DFT results

tetragonal Sc4AgAl3 (No. 139) was studied in PET-OMat-S (machine-learned potential) (remark: doubtful: it relaxed to a cell whose proportions differ from the given one's by over 8%), where its formation energy equals -0.41 eV/atom.
trigonal ScIn2N3 (No. 164) was studied in PET-OMat-S+D3(BJ) (machine-learned potential) (remark: without LO-TO splitting), where its highest zone-center phonon frequency equals 575 cm-1.
trigonal RbKCd2P2 (No. 164) was studied in GGA-PBEsol, where its elastic constant C13 equals 10.53 GPa, its elastic constant C33 equals 35.00 GPa, its elastic constant C44 equals 14.40 GPa, its Poisson's ratio (Hill average) equals 0.234, its longitudinal speed of sound in a polycrystal equals 3.906 km/s and its transverse speed of sound in a polycrystal equals 2.302 km/s.
Within DFT-LDA, tetragonal CuCd2GaTe4 (No. 82) is found to have a hole mass (harmonic mean over directions) of 0.096 m_e, a shear modulus (Hill average) of 20.65 GPa, a Young's modulus (Hill average) of 54.70 GPa, an elastic constant C11 of 70.11 GPa and an elastic constant C12 of 43.42 GPa.
Within HSE12s, tetragonal MoCo (No. 123) is found to have a volume of 12.4 Å³/atom.
ScSbO4 (Cmmm) was studied in DFT-LDA, where its volume equals 11.4 Å³/atom.
Within HSE06+D3, NOClF4 (I4cm) (at 4.5 GPa) (remark: without LO-TO splitting) is found to have a highest zone-center phonon frequency of 2448 cm-1.
tetragonal VFe4 (No. 139) was studied in r²SCAN (remark: doubtful), where its net magnetic moment equals 1.63 μB/atom.
Within r²SCAN, TlSe-type InGaTe2 (I4/mcm) (at 2 GPa) (remark: doubtful) is found to have a lowest optical phonon at the zone centre (negative if imaginary) of -49.69 cm⁻¹.
monoclinic Sc2In2Se5S (No. 8) was studied in rVV10, where its lowest optical phonon at the zone centre (negative if imaginary) equals 29.95 cm⁻¹.
Within MACE-MPA-0 (machine-learned potential), monoclinic BaAg2SiSTe3 (No. 8) (remark: without LO-TO splitting) is found to have a highest zone-center phonon frequency of 450 cm-1.
tetragonal Mo2GeSi3 (No. 99) was studied in HSE, where its bulk modulus equals 217 GPa.